1. free-standing α-Al2O3(10-10) slab (corundum, R-3c) with 12 cation layers, 2 oxygen per 62 Å² of each face exchanged for 2 fluorine apiece, indices for lattice parameters 4.8, 4.8 and 13.0 Å: r2SCAN+rVV10 (remark: not checked against measurements) surface stress component parallel to the 4.75 Å lattice vector (positive = tensile) -0.30 N/m, surface stress ⊥ 4.75 Å cell edge (+ tensile, − compressive) 1.50 N/m, abs. shear surface stress (along the 4.75 Å cell axis) 0.28 N/m
2. free-standing SnO2 in the rutile structure (P42/mnm, (101) slab, thickness = 4 cation layers), clean surface: r2SCAN+rVV10 (remark: not checked against measurements) surface stress component parallel to the 4.75 Å lattice vector (positive = tensile) 2.84 N/m, surface stress ⊥ 4.75 Å cell edge (+ tensile, − compressive) 3.10 N/m, abs. shear surface stress (along the 4.75 Å cell axis) 0.01 N/m